DFT results

formula & symmetry & case & method & result \\
\hline
RbCaSb & P4/nmm & at 600 K & r2SCAN+rVV10 & a-axis lattice thermal conductivity 0.92 W/m·K; lattice thermal conductivity along the b axis 0.92 W/m·K; c-axis lattice thermal conductivity 0.52 W/m·K \\
Li4Ta3NbO12 & R3 & at 300 K & r²SCAN & a-axis lattice thermal conductivity 4.3 W/m·K; lattice thermal conductivity along the b axis 4.3 W/m·K; c-axis lattice thermal conductivity 5.2 W/m·K \\
BaSr2As4 & Fdd2 & at 300 K & r2SCAN+rVV10 & lattice component of thermal conductivity (κl) 1.4 W/m·K; lattice contribution to thermal conductivity in the isotopically pure limit 1.4 W/m·K; lattice thermal conductivity at a grain size of 100 nm 0.99 W/m·K; lattice heat diffusivity 1.0 mm²/s; isochoric heat capacity Cv 1.35 MJ/(m³ K); heat-capacity-weighted anharmonic linewidth-to-frequency ratio in percent 1.8 \\
BiFe2InO6 & R3 & at 600 K & r2SCAN+U & lattice component of thermal conductivity (κl) 2.4 W/m·K; lattice contribution to thermal conductivity in the isotopically pure limit 2.4 W/m·K; lattice thermal conductivity at a grain size of 100 nm 1.9 W/m·K; lattice heat diffusivity 0.74 mm²/s; isochoric heat capacity Cv 3.29 MJ/(m³ K); heat-capacity-weighted anharmonic linewidth-to-frequency ratio in percent 7.4 \\